a Si dangling bond (backed by two C and one N) with B in place of the Si near the interface of nitrided SiO2 on 4H-SiC(11-20), 0.7 Å into the 4H-SiC from interface 2 by DFT-r2SCAN (remark: one site in one model; shallow levels aren't counted) → q (stable for all EF in the 4H-SiC gap) 0.00 e
regular Al-O bond near the Al2O3/4H-SiC(0001) interface, 1.3 Å into the amorphous Al2O3 from interface 1, the Si face, (0001), of 4H-SiC against Al2O3, total charge 0, reaction: among the atoms of Al-O + HF, a step that breaks O-H and forms O-H by r²SCAN+rVV10 (remark: one path at one site in one model; not checked against measurements) → initial-state energy relative to the isolated neutral site and gas-phase HF -1.12 eV, EFS relative to neutral site + HF(g) -0.73 eV
hydrogen abstraction from NH3* by hfac* yielding NH2* and Hhfac* on the (100) face of iridium, Hhfac: hexafluoroacetylacetone (enol), hfac: hexafluoroacetylacetonate by r²SCAN+rVV10//rev-vdW-DF2 (remark: the same calculation in rev-vdW-DF2 missed its lab check; a lower minimum lies just before the saddle) → activation barrier from reactants adsorbed at infinite separation 0.93 eV
monoclinic zirconium(IV) oxide [P21/c], substitutional palladium impurity at the zirconium site, net spin moment: 1 μB for charge -3, 0 μB for charge -4 by DFT-HSE06 (remark: it has rearranged away from the named sites; a lower electronic state was found; the carrier changes its orbital on the way; one vibration describes it poorly; the host also self-traps holes; such barriers missed their lab check, and real ones can be far lower) → nonradiative hole capture barrier in the Marcus approximation, charge state -4 before capture 1.11 eV
h-boron nitride [P63/mmc], substitutional carbon impurity at the boron site next to a substitutional beryllium impurity at the boron site, at the measured lattice, charge -1, spin 1/2, about Cs symmetry, nucleus: N with 1 C at 1.42 Å and 2 B at 1.44 to 1.48 Å, 1.42 Å from the atom with the most spin by r²SCAN on HSE06 geometries → e²Qq/h (¹⁴N) 2.35 MHz, N↑ − N↓ in the atom's Voronoi cell 0.009 electrons
A-type lanthanum sesquioxide, substitutional strontium impurity at the lanthanum site next to a substitutional fluorine impurity at the oxygen site, charge +1, spin 1/2, on the O site with 6 La at a mean 2.73 Å, about C1 symmetry, nucleus: La with 7 O at 2.31 to 2.81 Å, 2.81 Å from the atom with the most spin by DFT-HSE06 (remark: a lower, rearranged state exists; the isotropic part lacks core polarization) → smallest-magnitude principal value of the ¹³⁹La hyperfine tensor -10.1 MHz, intermediate-magnitude principal value of the ¹³⁹La hyperfine tensor -26.1 MHz, largest-magnitude principal value of the ¹³⁹La hyperfine tensor -26.8 MHz
N on O's site near the interface of SiO2 on Si(001), Si side of interface 2, 0.3 Å in, site bound to 2 Si by DFT-HSE06 (remark: one site in one model; includes a wider rearrangement of the stack; its depth differs with its charge; this method missed its lab check) → effective correlation energy U (negative for negative-U behavior), charge state 0 0.23 eV
the reaction SiH2Cl2* → SiHCl2* + H* on Si-terminated NbSi2(10-12) precovered with 9.1 Cl per nm², 1.53 nm² cell by optB88-vdW//rev-vdW-DF2 (remark: the same calculation in rev-vdW-DF2 missed its lab check on clean surfaces' barriers; the surface itself rearranges; the layer rearranges into a lower form than its reference; an adsorbed state may be short-lived; it may split as it lands; the layer has a lower arrangement that the search missed; counts from the reactant's rearranged layer; the top may be too high, as its layer is in a higher form than the reactant's; the search may have missed a lower arrangement of the layer; may include a further rebuilding of the surface; the barrier may be far too high, as the top wasn't joined to the reactant; no saddle, as the path falls straight to the products) → energy of the highest point on the proposed path relative to the adsorbed reactant 1.52 eV
R3m γ-InSe with 3.12% Si_In (Si concentration 5.3×10²⁰ cm⁻³), 3D bulk layered phase, charge-neutral ordered dopants, site bonded to 3 Se and 1 In, upper half of its layer along z, undoped r2SCAN+rVV10 cell, 3m dopant site, no spin-orbit by LAK on r²SCAN+rVV10 geometries (remark: not checked against measurements; another form is close in energy, and other methods may prefer it) → impurity potential seen by electrons 0.76 eV from EC at a crystal momentum transfer of 0.94 Å⁻¹ (rms matrix element × V_cell) 39 eV Å³
V_O–2H complex near the Al2O3/GaN(0001) interface, 0.8 Å into amorphous Al2O3 from interface 1 (Ga face, (0001), of GaN) by DFT-r2SCAN (remark: one site in one model; a metastable level in HSE06; the passivant doesn't stay bonded at the defect; a nearby site is lower; a lower state of another sort isn't counted; the same calculation in HSE06 missed its lab check) → energy of the +4/+3 transition level relative to the valence-band edge of GaN 0.81 eV
the reaction Ti(CH3)Cl3* → Ti(CH3)Cl2* + Cl* on Si-terminated C54-TiSi2(111) precovered with 17.6 Ti per nm², 1.36 nm² cell by RPBE//rev-vdW-DF2 (remark: the program warned about an electronic state; it may split as it lands) → forward activation barrier from the adsorbed reactant 0.06 eV
Mn3 adsorbed on clean wurtzite ZnO(10-10), lowest-energy geometry found, no chemical reaction with the support by r²SCAN+rVV10 (remark: this method missed its lab check; the intact adatom is only metastable; rests on an intact structure that is metastable against reacting with the surface) → energy gain per atom on clustering of isolated adatoms (positive if clustering is favorable) 0.14 eV, energy required to detach a single atom from the cluster onto the bare surface as an isolated adatom -0.07 eV
amorphous indium-gallium oxide (2:1 In:Ga), Ga atom (neighbours O at 1.84, 1.89, 1.99, 2.02, 2.11 and 2.24 Å; nearest metal Ga at 2.90 Å; 2.59 Å from the defect) at interstitial H (charge +1; as a hydroxyl; nearest metals Ga at 2.6 Å, In at 2.7 Å, In at 2.8 Å, In at 2.8 Å and Ga at 3.1 Å) by LAK on r²SCAN geometries (remark: such values missed their lab check; a learned potential made the glass) → ⁷¹Ga quadrupole coupling C_Q (eQV_zz/h) 20.4 MHz, ηQ 0.65
Ni3Si [Pm-3m], Al migration by the vacancy mechanism, on Ni's site, paired with a vacancy of Ni, rich limits set by the pure elements or spontaneous vacancies, ignoring other compounds by PBEsol on r²SCAN geometries (remark: the same calculation in r2SCAN missed its lab check; an upper bound; diffusion in real samples may be far faster) → Q with thermal equilibrium vacancies (Ni-rich limit) 2.68 eV, Q with thermal equilibrium vacancies (Si-rich limit) 1.97 eV
bare Pd(111) surface, ordered monolayer of the thiol C12H26S (R-SH → RS* + ½ H2, R = dodecyl), 3.81 × 10¹⁴ molecules/cm², 1 per cell by BEEF-vdW on rev-vdW-DF2 geometries (remark: not checked against measurements; r2SCAN+rVV10's magnetism here may be an artefact) → per-molecule reaction energy ΔEr (from the uncoated surface and gaseous reactant, ΔEr < 0 favorable) -1.92 eV, substrate work function before coating 5.48 eV
SnF4 bulk phase [I4/mmm], etch reaction SnF4(s) + 2 NH3(g) → SnF4(NH3)2(g) by r²SCAN+rVV10 → overall reaction energy per removed atom -0.44 eV
interstitial F in a stack of amorphous Ta2O5 between TiN(001) electrodes with 5.2 more O per nm², 2.0 Å from the electrode's outer plane at interface 1, 8.6×10¹³ per cm² by DFT-HSE06 (remark: one site in one model; only its sign was checked against measurements) → ΔΦB,n (> 0 when the effective work function increases) 0.17 eV
elemental rhodium (Rh) [Fm-3m], randomly placed Sn atoms on Rh sites, 12.0 for every 100 atomic sites of the perfect crystal by r²SCAN on PBEsol geometries → estimated relative weight of Rh states in the Fermi-level PDOS 98 %, estimated relative weight of Sn states in the Fermi-level PDOS 2 %
Al7BN8 [Cm], substitutional iron impurity at the boron site, alloy with an ordered atomic arrangement by r²SCAN with HSE06 band edges (remark: less sure for a partly filled d or f shell; a charge may not be stable; the host's gap may be too narrow; this method missed its lab check) → E(2+/+) - E_VBM 0.15 eV, E_CBM - E(2+/+) 4.94 eV
Si-decorated Σ5 (210)[001] symmetric tilt GB in face-centred cubic Al, substitutional (Al replaced), solute loading 5.61 atoms per nm² by DFT-r2SCAN (remark: the solute changed the boundary's structure) → d_min(Si-Al) 2.47 Å, normal expansion relative to the clean grain boundary -0.37 Å
polar orthorhombic ZrO2 (space group Pca2_1) with 6.25% of the cations replaced by Ca and 6.25% by W, 0 GPa, one Zr28Ca2W2O64 quasirandom supercell, spatially uniform +P to −P switching, cross-plane oxygen motion through Pbcm by r²SCAN+rVV10 (remark: this method missed its lab check; real films switch at far lower fields) → intrinsic coercive field from the maximum slope of the switching path, forward 13.9 MV/cm, intrinsic coercive field from the maximum slope of the switching path, backward 13.8 MV/cm
gaseous Ru(acac)(cod), name: (acetylacetonato)(1,5-cyclooctadiene)ruthenium by G0W0@ωB97X-D3(BJ)//ωB97X-D3(BJ) (remark: not checked against measurements) → binding energy of occupied level 19, counted from the highest, with levels of like energy grouped 12.5 eV, binding energy of occupied level 20, counted from the highest, with levels of like energy grouped 12.9 eV, binding energy of occupied level 21, counted from the highest, with levels of like energy grouped 13.4 eV, binding energy of occupied level 22, counted from the highest, with levels of like energy grouped 13.5 eV, binding energy of occupied level 23, counted from the highest, with levels of like energy grouped 13.9 eV, binding energy of occupied level 24, counted from the highest, with levels of like energy grouped 14.2 eV
bixbyite diindium trioxide [Ia-3], substitutional zinc impurity at the indium site next to a substitutional nitrogen impurity at the oxygen site, charge +2, spin 1, on the In site with 6 O at a mean 2.19 Å, about C1 symmetry, nucleus: In with 5 O at 2.10 to 2.17 Å, 2.64 Å from the atom with the most spin by DFT-HSE06 → indium-115 quadrupole coupling constant eQV_zz/h 222 MHz, quadrupolar asymmetry parameter ηQ 0.28, N↑ − N↓ in the atom's Voronoi cell 0.016 electrons, l = 1 component of the spin population in the atom's PAW sphere 0.004 electrons, d-orbital spin population in the atom's PAW sphere 0.007 electrons
sodium segregated at the Mo(001)∥TiN(001) coincidence interface, interfacial solute density of one atom per 0.79 nm², 8:9 surface cells in coincidence at 45°, TiN side strained by -0.7% and -0.7% by RPBE (remark: the same calculation in r2SCAN missed its lab check; an idealized interface, with no sites tried inside the TiN) → change in ideal work of separation per segregant atom, Rice-Wang thermodynamic model, segregant on the TiN fracture surface (negative if embrittling) -0.86 eV
MoS2 [P63/mmc], 2H polytype, in tension along [10-10], other stresses relaxed by r²SCAN+rVV10 (remark: not checked against measurements) → engineering strain at the peak of the tensile stress–strain curve 25 %
low-cristobalite SiO2 (101) facet terminated by single silanols at 4.9/nm², C atom (in C8H21N2Sn; bonded to 3 C and Sn) of the adsorbed product of the step O-H* + Sn(tBu)(NMe2)3 → O-Sn(tBu)(NMe2)2* + HNMe2, adsorbed at an areal density of 0.61/nm² by PBEsol ΔSCF on r²SCAN+rVV10 geometries (remark: not checked against measurements; the product may have lower forms) → core-level C 1s binding-energy shift (relative to C bonded to 3 C and Sn in gaseous Sn(tBu)(NMe2)3) 0.69 eV
Si2H6 adsorption on clean P4_2/mnm TiO2(110), associative (non-dissociative) adsorption at 0.87 nm⁻² by RPBE-D3//r²SCAN+rVV10 (remark: not checked against measurements; depends on the slab's thickness; at best metastable, as a reacted form is lower in r2SCAN+rVV10) → adsorption energy, defined as E(adsorbate/surface) − E(surface) − E(free adsorbate) -0.66 eV
bare Ge(100), with buckled dimers (p(2×2)), surface Ge atom (bonded to 3 Ge, and to O of the adsorbate; 0.6 Å below the adsorbate-free surface's top heavy atom) beside the adsorbed product of the step AlMe2(OiPr) → AlMe(OiPr)* + Me*, coverage 0.78 per nm² by r²SCAN ΔSCF on r²SCAN+rVV10 geometries (remark: its lab check passed, but had no case like this; a 3p hole stands in for the 3d one; the product may have lower forms) → EB(Ge 3d5/2) (adsorbate-free surface E_vac = 0, calibrated to one experimental line) 34.33 eV, germanium 3d5/2 core-electron binding energy shift (ΔCEBE) from the same level in the substrate 0.53 eV, Ge 3d5/2 initial-state shift vs. the substrate line 0.39 eV, core-hole screening contribution to the Ge 3d5/2 BE shift relative to the substrate signal 0.14 eV
a-InGaZnO (In:Ga:Zn = 1:1:4), Zn atom (neighbours O at 1.83, 2.02, 2.07 and 2.07 Å; nearest metal Zn at 2.60 Å; 2.44 Å from the defect) at interstitial H (charge +1; as a hydroxyl; nearest metals Zn at 2.4 Å, Zn at 2.4 Å, Zn at 2.5 Å, Zn at 2.7 Å and In at 2.7 Å) by HSE06 on r²SCAN geometries (remark: such values missed their lab check; a learned potential made the glass; the sign means little, as η is near 1) → nuclear quadrupole coupling constant C_Q of ⁶⁷Zn 29.3 MHz, ηQ 1
amorphous Al2O3 on single-layer MoS2, S atom (bonded to 3 Mo at 2.36 to 2.37 Å; 3.2 Å from the defect's centre; 1.4 Å into the monolayer MoS2 from the other interface) at an S vacancy (charge -2; spin moment 2 μB; 1.6 Å into the monolayer MoS2 from the interface) in a stack by HSE06 on HSE06+D3(BJ) geometries (remark: one small model of the interface) → ground-state intrinsic atomic orbital (IAO) charge on the sulfur atom -0.22 e
a-InGaZnO4 cooled at a rate of 3 × 10¹² K/s, Zn atom (bonded to 4 O; 3.90 Å from the defect) at an O vacancy (charge 0; the missing O was bonded to 2 In and 2 Zn; nearest metals In at 1.9 Å, In at 1.9 Å, Zn at 2.2 Å, Zn at 2.3 Å and Ga at 3.4 Å) by HSE06 on r²SCAN geometries (remark: such values missed their lab check; a learned potential made the glass; the sign means little, as η is near 1) → nuclear quadrupole coupling constant C_Q of ⁶⁷Zn 15.3 MHz
AlN(0001), with three F for every four top Al atoms, surface Al atom (bonded to F and 3 N; 1.7 Å below the adsorbate-free surface's top heavy atom) beside intact adsorbed HNMe2, coverage 1.00 per nm² by r²SCAN on r²SCAN+rVV10 geometries (remark: the slab has an unscreened polarization field; a bond of the surface opens) → ground-state Bader charge of Al 2.43 e, Bader atomic charge q(Al) in the core-hole final state, hole charge counted 2.77 e